We ran DFT-r2SCAN on a (1 1 0)-oriented surface of Mn$_3$CoAs$_3$ (#62) and found that its surface energy σ is 0.76 J m⁻².

We ran DFT-r2SCAN on the (110) surface of Al2SeO6 (P42/mnm) and found that its surface energy σ is 1.29 J m⁻².

We ran r2SCAN+rVV10 on a (0 1 0)-oriented surface of K$_2$ZnO$_2$ (#72) and found that its surface energy σ is 0.52 J m⁻².

When a (1 1 1)-oriented surface of Ti$_2$WNi (#225) (non-spin-polarized) is calculated with DFT-PBEsol, the surface energy σ is 2.69 J m⁻².

We ran r2SCAN+rVV10 on a (1 1 0)-oriented surface of Mg$_{22}$SnTe$_{24}$ (#111) and found that its surface energy σ is 0.48 J m⁻².

When a (0 1 0)-oriented surface of MgAlSbTe (#31) is calculated with r2SCAN+rVV10, the surface energy σ is 0.44 J m⁻².

We ran DFT-r2SCAN on the (101) surface of Ca3Ag8PbV16O48 (P422) and found that its surface energy σ is 0.57 J m⁻².

We ran DFT-r2SCAN on a (3 1 0)-oriented surface of NaWO$_3$ (#127) and found that its surface energy σ is 1.34 J m⁻².